Calculated properties

1. Au₂AgPd₂Sn in No. 115: DFT-r2SCAN crystallographic density Dx 11.52 g/cm³, average distance from each atom to its closest neighbor 2.750 Å, a-axis length 3.888 Å, c 7.948 Å, average Pd-site bond length (10 nearest neighbors) 2.989 Å